DFT results

formula	space group	theory	minimum site-exchange energy of two unlike atoms [eV]
Ta2Te	P4/nmm	r2SCAN+rVV10	3.69